We ran r²SCAN on WPd<sub>2</sub>NiGe<sub>2</sub> (No. 115) and found that its density of states N(E) averaged over approximately E<sub>F</sub> ± 0.2 eV is 0.963 states/eV per atom.

When CaMgCo<sub>2</sub>Si<sub>2</sub> (No. 164) is calculated with PET-OMat-S (machine-learned potential), the G<sub>Hill</sub> is 57.75 GPa, the E<sub>VRH</sub> is 140.9 GPa, the stiffness matrix element C11 is 203.0 GPa, the stiffness matrix element C12 is 54.34 GPa, the stiffness matrix element C13 is 33.29 GPa and the stiffness matrix element C33 is 129.7 GPa.

We ran LDA on Sr2LiAl7 (P-4m2) (remark: doubtful: it includes the strain energy of another functional's geometry) and found that its formation energy is -0.25 eV atom⁻¹.

We ran LDA on NiSnPd<sub>3</sub>Al (No. 187) (remark: doubtful: it includes the strain energy of another functional's geometry) and found that its formation energy is -0.52 eV atom⁻¹.

When FeCoSi (No. 62) (+2.4% (010) biaxial strain, out-of-plane dimension fixed) is calculated with N12, the density of states N(E) averaged over approximately E<sub>F</sub> ± 0.4 eV is 1.165 states/eV per atom, the spin polarisation of the electronic states near the Fermi level is -35.81 % and the maximum site-projected spin moment is 1.673 μB.

When BaFeS<sub>2</sub>O<sub>8</sub> (No. 164) (+1.5% strain applied along the [0001] axis) is calculated with PBEsol+DMFT, the highest long-lived on-site d-electron moment in the paramagnetic (PM) phase is 3.872 μB and the maximum short-time (τ = 0) d-shell moment is 3.889 μB.

We ran HSE06 on NaSbV<sub>4</sub>O<sub>12</sub> (No. 2) (under biaxial strain of +2% in the (001) plane) and found that its calculated band gap is 2.47 eV.

We ran rev-vdW-DF2 on W<sub>3</sub>TaS<sub>2</sub>Se<sub>4</sub>Te<sub>2</sub> (No. 156) and found that its formation energy is -0.55 eV atom⁻¹.